Simulation summary

According to r2SCAN meta-GGA, a silicon vacancy (V_Si) in the vicinity of the Si(001)-Si2N2O interface (site with 4 bonded Si neighbours, 3.5 Å into Si from interface 2) (remark: one site in one model; a nearby site is lower; a lower state of another sort isn't counted; includes a wider rearrangement of the stack; the carrier is trapped on other atoms nearby; its rebonding leaves an atom further out short of a bond; not converged with the cell's size; the same calculation in HSE06 missed its lab check) has an effective correlation energy U (charge 0) of 0.14 eV.
At the r2SCAN meta-GGA level, an O vacancy near the interface of SiO2 on the polar faces of 4H-SiC (model 3) (0.8 Å into the amorphous SiO2 from interface 1, the Si face, (0001), of 4H-SiC against SiO2, at a site bonded to 2 Si) (remark: one site in one model; the same calculation in HSE06 missed its lab check) shows an effective correlation energy U (charge +1) of -1.55 eV.
According to TASK, interstitial oxygen close to the interface of m-HfO2(001) with amorphous SiO2 (0.3 Å into the monoclinic HfO2 from interface 2, bonded to 2 Si at charge +2, bonded to 2 Si at charge -2) (remark: one site in one model; the defect moves or rebonds away from this site; the same calculation in HSE06 missed its lab check) has an effective correlation energy U (charge -1) of -0.60 eV.
At the r2SCAN meta-GGA level, interstitial molecular O2 in amorphous gallium zinc oxide (Ga:Zn = 1:1) (average over sites adjacent to voids) (remark: a learned potential made the glass; not checked against measurements, and a related check on crystals missed) shows an effective correlation energy U of 0.05 eV.
At the HSE06 hybrid DFT level, an O vacancy near the interface of ZrO2/SiO2 on Si(001) (amorphous SiO2 at its second interface with ZrO2 (interface 3), 1.7 Å into the SiO2, Si coordination 2) (remark: one site in one model; includes a wider rearrangement of the stack; not converged with the cell's size; this method missed its lab check) shows an effective correlation energy U (charge +1) of -2.09 eV.
According to HISS, an O vacancy near the interface of amorphous Al2O3 on bixbyite In2O3(001) (distance to interface 1 = 4.0 Å, in a-Al2O3, Al coordination number 3) (remark: one site in one model; includes a wider rearrangement of the stack; not converged with the cell's size; a lower structure may be missing; the same calculation in HSE06 missed its lab check) has an effective correlation energy U (charge +1) of -1.12 eV.
According to HSE06 hybrid DFT, a missing N atom near the SiO2-on-Si3N4 interface (distance to interface 1 = 1.1 Å, in a-SiO2, Si coordination number 3) (remark: one site in one model; the defect moves or rebonds away from this site; its rebonding leaves an atom further out short of a bond; not converged with the cell's size; this method missed its lab check) has an effective correlation energy U (charge 0) of 0.97 eV.
According to HISS, interstitial O in amorphous InGaZnO4 (cooled at 270 K/ps) (at a site where it rests at charge 0 as a peroxide ion, with O bonded to Zn at 2.00 Å, In at 2.07 Å, Ga at 2.30 Å, and O bonded to Ga at 1.95 Å, In at 2.31 Å, In at 2.56 Å) (remark: a learned potential made the glass; not checked against measurements, and a related check on crystals missed; a single hole may be bound too weakly; one site in one model; includes a lasting rearrangement of the glass) has an effective correlation energy U of -0.42 eV.